- Cu Σ17(530) grain boundary: r²SCAN boundary energy 0.941 J/m², excess volume 0.313 Å, specific resistance 0.134 fΩ m²
- Al for Ge in plane 3 (site 4, with 3 Ge and 1 Si as neighbours) at a contact of amorphous Ti0.62(Si,Ge)0.38 on Si0.5Ge0.5, sample 2: a tunnelling model on HSE06 + spin-orbit coupling log10 of the contact resistivity in Ω cm² -9.28
- insertion reaction of AlF with the H3Si–SiH3 σ bond: CCSD(T) at the basis limit insertion barrier 150.01 kJ/mol, reaction energy -52.33 kJ/mol, singlet-triplet gap of the attacker 321.59 kJ/mol
- C in a void on the film side of the a-Hf0.50Si0.50/Si interface (sample 3, site 2, coordinated by 3 Hf and 4 Si): r²SCAN (remark: the film changed) volume added by the dopant -5.14 Å³, energy left once the dopant is taken out -0.76 eV, volume change left once the dopant is taken out, in size 11 Å³
- a Σ9(114) grain boundary in Mo with O in hole 1 and O in hole 3: r²SCAN segregation energy per defect -2.49 eV, boundary energy -1.66 J/m², excess volume 0.758 Å
- O_ads on Os(0001) covered with one monolayer of Ir: r2SCAN (our DFT code, four layers) O adsorption energy from 1/2 to 1 ML -0.48 eV
- oxygen on a monolayer of Cu on Rh on Cu(111) at +2.7% strain: r2SCAN (our DFT code, free layers: 2, layers: 4) O adsorption energy at 1/4 ML -2.14 eV, O adsorption energy from 1/4 to 1/2 ML -0.72 eV
- P-doped a-Ti0.50Si0.50/Si contact sample 11 (dopant on Si site 3, layer 1, coordination: 6 Ti + 2 Si): HSE06 (VASP, unrelaxed, k points: 2) segregation energy from the bulk -0.96 eV, shift of the electron barrier -0.06 eV